DFT results

Ti2HfSiS8 (Pmma) (2/2 SL) was studied in PET-OMAD-S (machine-learned potential), where its heat of formation equals -1.1 eV per atom.
A 2D slab of In2SeS (180°-twisted bilayer, Se-on-S stacking) was studied in LDA (remark: doubtful), where its valence band maximum below the vacuum level equals 6.3 eV.
Within revPBE+D3(BJ), a 2D slab of gallium selenide is found to have an EA of 3.7 eV.
A sheet of LuTlPI (two layers, turned 180°, Tl over I) was studied in rVV10 (remark: doubtful), where its EA equals 3.9 eV.
Ga2Al2SiCO2 (P3m1) (1/1 SL) was studied in PW91, where its average DOS within approximately ±0.4 eV of the Fermi level equals 0.257 states/eV per atom.
HfWN2 (P-6m2) was studied in r²SCAN, where its average DOS within approximately ±0.4 eV of the Fermi level equals 0.306 states/eV per atom.
Within LDA (VWN)+U, a 2D slab of NiClBr (180°-twisted bilayer, Cl-on-Ni stacking) is found to have a total magnetic moment per atom of 0.7 μB/atom.
Within GGA-PBE, NaAgAuAs (sodium silver gold arsenide) (Amm2) (1/1 SL) is found to have a theoretical electronic band gap of 0.0 eV.
Within PBE+D3(BJ), a 2D slab of NbSSe (2L, θ = 180°, Se-over-hollow registry) is found to have an average DOS within approximately ±0.2 eV of the Fermi level of 0.875 states/eV per atom and an interlayer binding energy Eb of the two sheets of 0.595 J/m^2.
Ba2ZrTiO6 (barium zirconium titanium oxide) (P4/mmm) (2/2 SL) was studied in PET-OMat-S (machine-learned potential), where its volume equals 14 Å³/atom.
Within PET-OMat-S (machine-learned potential), manganese arsenide (Pnma) is found to have a volume of 14 Å³/atom.
ZrSnGeSiO8 (Pm) (2/2 SL) was studied in GGA-PBEsol, where its heat of formation equals -2.3 eV per atom.
bcc Fe (Im-3m) was studied in GGA-PBEsol, where its density equals 8.583 g cm⁻³, its average distance from each atom to its closest neighbor equals 2.412 Å, its a-axis lattice constant equals 2.785 Å and its average nearest-neighbor distance around Fe (CN = 8) equals 2.412 Å. Experimentally, it has a density of 7.86 g/cm³ (α (bcc)) and a = 2.86 Å.
CuRuRhNiAl4 (Pm) (2/2 SL) was studied in WC (remark: doubtful: it includes the strain energy of another functional's geometry), where its heat of formation equals -0.7 eV per atom.
Ta2SnSiC4 (P3m1) (3/3 SL) was studied in PET-MAD-S 1.6 (machine-learned potential), where its volume equals 14 Å³/atom.
Within LDA, a 2D slab of niobium disulfide (2L, parallel, top-layer S over bottom-layer Nb) is found to have a theoretical electronic band gap of 0.0 eV.